{"compound": "La5Si3O", "space_group": "I4/mcm", "system": "(100) surface, ending in 2 La over Si", "method": "r²SCAN", "electron work function [eV]": 2.22}
{"compound": "CaPd₅P₂", "space_group": "Immm", "system": "neutral Ca vacancy (V_Ca), Ca-rich limit", "method": "r²SCAN", "unrelaxed defect formation energy [eV]": 3.68, "change in total magnetic moment [Bohr magnetons]": 0.0}
{"compound": "CuHg₂InS₄", "space_group": "Pmn2₁", "system": "F substituting for S (F_S), under growth conditions most conducive to the defect, on the 2a site at (0, 0.16, 0.65)", "method": "r2SCAN with HSE06 band edges", "formation energy in the +1 charge state with the Fermi level at the valence band maximum [eV]": 0.24, "formation energy in the 0 charge state with the Fermi level at the valence band maximum [eV]": 0.95, "formation energy in the -1 charge state with the Fermi level at the valence band maximum [eV]": 1.94}
{"compound": "SnO2", "system": "Y migration by the vacancy mechanism, rutile, on Sn's site, paired with a vacancy of Sn, charge -5", "method": "RPA+ on HSE06's orbitals", "remark": "r2SCAN's barrier changed by -0.40 eV from the smaller supercell to the larger, so it may not be converged in the cell's size; The guest and the vacancy have formal charges of one sign, so they may repel, and be kept together only by the definition; r2SCAN's value in the smaller cell, where this and the later corrections are taken, differs from the larger cell's by 0.40 eV; this method missed its lab check", "migration barrier in all three dimensions [eV]": 2.50}
{"compound": "TaRuAs", "space_group": "F-43m", "system": "Ta vacancy (V_Ta)", "method": "r2SCAN with HSE06 band edges", "(+/0) donor level above the valence band [eV]": 0.87, "(+/0) donor level below the conduction band [eV]": 0.46, "(0/-) acceptor level above the valence band [eV]": 0.92, "(0/-) acceptor level below the conduction band [eV]": 0.40, "(-/2-) double acceptor level above the valence band [eV]": 0.95, "(-/2-) double acceptor level below the conduction band [eV]": 0.38}
{"compound": "LiTaO3", "space_group": "R3c", "system": "Pt migration by the interstitial mechanism, rhombohedral, charge +2", "method": "r²SCAN", "energy barrier for three-dimensional migration [eV]": 1.43}
{"compound": "ordered Mg₀.₂₅Cd₀.₂₅Zn₀.₅O", "space_group": "I-42m", "system": "(102) surface, top layer O, then MgCdZn₂O₂, from the bulk band edges", "method": "r²SCAN", "IP [eV]": 5.90}
{"compound": "NaBa₄Sb₃O₁₂", "space_group": "Im-3m", "system": "Ba vacancy (V_Ba)", "method": "r2SCAN with HSE06 band edges", "luminescence band width at 300 K for capture of an electron by the defect with charge -1 [eV]": 0.63}
{"compound": "Ca₂Ti₃O₈", "space_group": "C2/m", "system": "neutral Ca vacancy (V_Ca), Ca-rich limit", "method": "r²SCAN", "formation energy E_f [eV]": 10.34}
{"compound": "cubic SrVO₃", "space_group": "Pm-3m", "system": "(211) surface, top layer a half-occupied layer of O, then SrVO", "method": "r²SCAN", "site-projected magnetic moment of the outermost V atoms [Bohr magnetons]": 0.31}
{"compound": "4H-silicon carbide", "system": "interstitial Co atom (Coᵢ), in the growth environment that most promotes this defect", "method": "r2SCAN with HSE06 band edges", "formation energy ΔEf with the Fermi level at the center of the bandgap [eV]": 5.15}
{"compound": "sarabauite (CaSb₁₀O₁₀S₆)", "system": "O-on-S antisite defect (O_S), 8f lattice site located at 0.17, 0.07, 0.31", "method": "r2SCAN with HSE06 band edges", "remark": "further charges may be stable; The perfect crystal gains by a distortion that a defect or a carrier set off in another calculation, so it is probably unstable at 0 K, and these numbers are for the undistorted form", "(+/0) donor level above the valence band [eV]": 0.29, "(+/0) donor level below the conduction band [eV]": 2.21}